crystal	space group	system	method	result
(100)-oriented PtNi6 surface	C2/m	15.0 Å thick film	MACE-MPA-0 (machine-learned potential)	surface energy γ 2.69 J m⁻²
MgZnO2	P3m1	neutral Zn-site vacancy (VZn) (site 2 of 2), calculated in a cell of 32 atoms	GGA-PBE	net spin magnetisation per cell 1.97 μ_B; max. atomic spin moment ms 0.352 μ_B
Pb2Cd2SSe3	Pm	Ga at the Cd position (GaCd) (next to 1 S and 5 Se), 12.5% Ga-doped	PW91	theoretical highest occupied to lowest unoccupied eigenvalue gap 0.000 eV
AlBSb2	R3m	neutral B-site vacancy (VB), calculated in a cell of 28 atoms	r²SCAN	average outward relaxation of the first-neighbor shell around the defect -0.193 Å; displacement d_max of the most displaced host atom 1.583 Å